## La2Cr2B3 in Cmm2
DFT-r2SCAN results
D<sub>calc</sub>: 5.30 g/cm³
formation energy with respect to competing phases: 166 meV per atom
energy of cohesion: 4.96 eV per atom
density of states at the Fermi level: 0.36 per eV per atom

## Ca<sub>3</sub>La<sub>2</sub>Fe<sub>2</sub>Nb<sub>2</sub>As<sub>2</sub>N<sub>6</sub>S in I4/mmm, No. 139
DFT-r2SCAN results
D<sub>calc</sub>: 5.33 g/cm³
formation energy with respect to competing phases: -1 meV per atom
energy of cohesion: 5.46 eV per atom
density of states at the Fermi level: 0.05 per eV per atom

## FeNi2Au in I4/mmm
DFT-r2SCAN results
D<sub>calc</sub>: 12.08 g/cm³
formation energy with respect to competing phases: 28 meV per atom
energy of cohesion: 4.41 eV per atom
density of states at the Fermi level: 0.52 per eV per atom

## Y2V2O7 in Fd-3m
r2SCAN+U results
D<sub>calc</sub>: 5.20 g/cm³
formation energy with respect to competing phases: 40 meV per atom

## TaB in Pnma, No. 62, NM calculation
DFT-r2SCAN results
D<sub>calc</sub>: 14.16 g/cm³
energy of cohesion: 7.95 eV per atom
density of states at the Fermi level: 0.182 per eV per atom
lab value: TaB (CrB type, Cmcm): density 14190 kg/m³, or 14.19 g/cm³

## β-LiAsSe<sub>2</sub>
DFT-r2SCAN results
D<sub>calc</sub>: 4.37 g/cm³
formation energy with respect to competing phases: -14 meV per atom
energy of cohesion: 3.01 eV per atom

## Mg<sub>2</sub>GeO<sub>4</sub> in Imma, No. 74
DFT-r2SCAN results
D<sub>calc</sub>: 4.26 g/cm³
energy of cohesion: 5.18 eV per atom
lab value: Mg2GeO4 (olivine, Pnma): density 4.018 g/cm³ (298 K)

## MgIn<sub>2</sub>Ga in Cmcm, No. 63
DFT-r2SCAN results
D<sub>calc</sub>: 5.72 g/cm³
formation energy with respect to competing phases: 85 meV per atom
energy of cohesion: 2.36 eV per atom
density of states at the Fermi level: 0.26 per eV per atom